{"formula": "a-InGaO (In:Ga = 3:1)", "case": "O atom (bonded to 3 In and 1 Ga at 1.83 to 2.30 Å), defect-free, quenched sample 6", "xc": "HSE06 on r²SCAN geometries", "remark": "such values missed their lab check; a learned potential made the glass", "nuclear quadrupole coupling constant C_Q of ¹⁷O [MHz]": -2.78}
{"formula": "amorphous phase of In-Ga-Zn-O with 2:1:3 cation stoichiometry", "case": "O atom (bonded to 2 In and 1 Ga; 2.72 Å from the defect) at interstitial H (charge -1; as a hydroxyl; nearest metals In at 2.3 Å, In at 2.5 Å, Zn at 2.5 Å, Zn at 2.6 Å and Zn at 2.7 Å)", "xc": "LAK on r²SCAN geometries", "remark": "such values missed their lab check; a learned potential made the glass; metals trap two of the electrons, and in HSE06 such forms are almost never as stable as charge +1", "nuclear quadrupole coupling constant C_Q of ¹⁷O [MHz]": 4.08}
{"formula": "a-InGaO (In:Ga = 1:5)", "case": "O atom (bonded to 1 In and 2 Ga at 1.84 to 2.21 Å), defect-free, quenched sample 6", "xc": "r²SCAN", "remark": "such values missed their lab check; a learned potential made the glass", "nuclear quadrupole coupling constant C_Q of ¹⁷O [MHz]": 6.32, "electric-field-gradient (EFG) asymmetry η": 0.27}
{"formula": "amorphous In-Zn oxide (In:Zn = 5:1)", "case": "O atom (bonded to 3 In; to 4 In without the defect; 3.05 Å from the defect) at an O vacancy (charge +2; the missing O was bonded to 1 In and 2 Zn; nearest metals In at 2.2 Å, Zn at 2.3 Å, Zn at 2.5 Å, In at 3.2 Å and In at 3.7 Å)", "xc": "LAK on r²SCAN geometries", "remark": "such values missed their lab check; a learned potential made the glass", "nuclear quadrupole coupling constant C_Q of ¹⁷O [MHz]": -3.62}